According to r2SCAN, Li5 O5 Th1 (C2/m) has a net magnetization of 0.09 μB/atom.